Task: estimate the HSE result for Co5Pd (P-3m1).
Answer: volume 12 Å³/atom

Q: What does r²SCAN give for BaLaCu2As2 (P-3m1)?
A: The phonon-limited in-plane resistivity ρ_ab at 300 K is 68.35 μΩ cm, the phonon-limited resistivity along the c axis at 300 K is 922.4 μΩ cm, the electron-phonon interaction constant lambda is 0.455 and the conduction-electron mean free path at 300 K is 3.256 nm.

Task: estimate the HISS result for PdNiSn (P4/nmm).
Answer: volume 16 Å³/atom

Task: estimate the r²SCAN result for Fe3Ni (P63/mmc) (remark: not the ground state).
Answer: density ρ 7.959 g/cm3, average distance from each atom to its closest neighbor 2.475 Å, lattice constant a 5.022 Å, unit-cell edge length c 4.321 Å and mean Ni-site bond distance (CN = 12) 2.549 Å